Computed values

a Si dangling bond (backed by two O and one Si) near the interface of SiO2 on Si(110), 1.4 Å into the amorphous SiO2 from interface 1, total charge 0, reaction: Si• + HF → Si-F + H
functional: HSE06
remark: one path at one site in one model; the released atom ends up bonded, not free; not checked against measurements
energy change from the isolated neutral dangling bond and gaseous HF to the initial state: 0.01 eV
energy of the reaction-path end point relative to the neutral dangling bond and HF at infinite separation: -1.10 eV
reaction energy at infinite separation of reactants and products: -0.58 eV

Rh (Fm-3m), step along [011] on the (100) surface, unreconstructed, one layer high, from the vicinal (3 -1 1) surface with terraces 4.0 Å wide
functional: RPBE on rescaled PBEsol geometries
remark: such dipoles came out smaller than the few measured ones
step-induced dipole moment μ per edge repeat (μ > 0 lowers the work function): 0.089 D

clean NiSi(010) surface (indexed in Pnma with b as the shortest axis), surface Si atom (bonded to 4 Ni and Si, and to F of the adsorbate; 0.1 Å above the adsorbate-free surface's top heavy atom) beside reacted CF3 (split into CF2 (on Si) and F (on Si)), 0.89 nm⁻² coverage
functional: PBEsol ΔSCF on r2SCAN+rVV10 geometries
remark: its lab check passed, but had no case like this; the thin slab distorts; the surface is metastable, as it has a lower form; other products may be lower
Si 2p3/2 BE (vs. EF, one-point calibration to experiment): 100.10 eV
silicon 2p3/2 core-electron binding energy shift (ΔCEBE) from the same level in the substrate: 0.33 eV

a-In–Ga–Zn–O with cation ratio In:Ga:Zn = 2:3:1, In atom (with a share of the trapped electrons; neighbours O at 2.14, 2.16, 2.17 and 2.28 Å; nearest metal In at 2.95 Å; 1.53 Å from the defect) at an O vacancy holding one H (charge -1; as H on metal; the missing O was bonded to 2 In, 1 Ga and 1 Zn; nearest metals In at 1.5 Å, In at 1.8 Å, In at 2.6 Å, In at 2.8 Å and Ga at 3.4 Å)
functional: LAK ΔSCF on r2SCAN geometries
remark: not checked against measurements; a learned potential made the glass; metals trap two of the electrons, and in HSE06 such forms are almost never as stable as charge +1; without the cell's charged background, about 0.2 eV higher per unit of positive charge
In 3d XPS binding energy shift vs. the mean over In atoms in the defect-free film: -0.30 eV

missing O atom with N added, near the boundary of amorphous SiO2 on amorphous InGaZnO4 (model 2), d_int = 1.7 Å (in a-SiO2, from interface #1)
functional: HSE06
remark: one site in one model
net spin polarization N↑ − N↓ in charge state +3: 0.00 Bohr magnetons
distance from the N atom to its nearest bonded neighbor, O, in the +3 charge state: 1.188 Å
q_IAO(N), charge state +3: -0.12 e

dissociative electron ionisation of an isolated Pt(CO)3(PH3) molecule into Pt(CO)3⁺, neutral PH3 and 2 outgoing electrons
functional: PBE0-D3(BJ)//ωB97X-D3(BJ)
remark: not checked against measurements
reaction threshold energy from thermochemistry at 0 K: 9.32 eV

Ruddlesden-Popper Sr2TiO4 supercell (4 f.u.) containing 2 La on the Sr sublattice and 2 Al on the Ti sublattice, lowest arrangement found, stress-free, space group Pmma, the ideal Ruddlesden-Popper cell's axes a ≤ b
functional: r2SCAN+rVV10
remark: this method missed its lab check
soft-mode frequency along the a axis: 126 cm^-1
soft-mode wavenumber along b: 126 cm^-1
soft-mode frequency ωs in the c direction: 137 cm^-1
soft-mode fraction of the ionic dielectric constant along a: 0.11
relative contribution of the soft mode to the lattice dielectric constant along b: 0.11
relative contribution of the soft mode to the lattice dielectric constant along c: 0.15

gas-phase dissociative electron attachment e⁻ + VO(OMe) → V(OMe) + O⁻
functional: CCSD(T)//ωB97X-D3(BJ)
remark: not checked against measurements; some of this molecule's thresholds have a large triples correction
reaction threshold energy from thermochemistry at 0 K: 5.33 eV

bare CoSi2(111), ending in a Si-Co-Si trilayer, surface Co atom (bonded to 7 Si, and to I of the adsorbate; 0.5 Å below the adsorbate-free surface's top heavy atom) beside reacted HI (split into I (on Co and Si) and H (on Co)), coverage 0.91 per nm²
functional: r2SCAN ΔSCF on r2SCAN+rVV10 geometries
remark: its lab check passed, but had no case like this; other products may be lower
cobalt 2p3/2 core-electron binding energy shift (ΔCEBE) from the same level in the substrate: -0.28 eV
Co 2p3/2 core-level shift excluding final-state screening, relative to the same line of the substrate: -0.15 eV
final-state term of ΔEB(Co 2p3/2) relative to the substrate peak: -0.13 eV

rock salt GaN with Er on 41.7% of the cation sites, stress-free, one quasi-random Ga28Er20N48 cell
functional: PBEsol
remark: the same calculation in HSE06 missed its lab check; 4f levels left out
computed band-gap energy (counting any defect levels): 1.37 eV

SrTiO3 (perovskite, 8 f.u. cell, 1 La in place of Sr, 1 Ga in place of Ti), one SQS realization, zero-stress geometry, s.g. P1
functional: r2SCAN+rVV10
remark: not checked against measurements; its symmetry isn't settled
fraction of O character at the top of the valence band: 0.97
fractional contribution of titanium to the conduction band edge: 0.94

hydroxylated (-111) face of monoclinic-phase HfO2 bearing 2.3 terminal and 2.3 bridging OH groups per square nanometer, surface Hf atom (bonded to 6 O, and to Ru of the adsorbate; 1.9 Å below the adsorbate-free surface's top heavy atom) beside the adsorbed product of the step O-H* + RuCp2 → O-Ru(C5H5)* + CpH, 0.76 nm⁻² coverage
functional: r2SCAN on r2SCAN+rVV10 geometries
remark: the product may have lower forms
ground-state Bader charge of Hf: 2.55 e
Hf Bader charge (core-hole state, incl. hole charge): 2.63 e